At the HSE level, interstitial Cl in ZrO2 (Pca21) (remark: a lower state may be missing; a charge may not be stable; a further charge may be stable; the carriers may be the host's own; this method missed its lab check) shows a lowest stable defect charge state of -4 e.